First-principles data

Formula; Functional; Remark; Reaction energy (each species adsorbed separately) [eV]
NH* + O* → OH* + N* on Ru(0001); r2SCAN+rVV10//rev-vdW-DF2; not checked against measurements; 0.56
CH3CH(CH3)CH3* → CH3CH(CH2)CH3* + H* on Al/Ir-terminated IrAl(110); rev-vdW-DF2; not checked against measurements; 0.05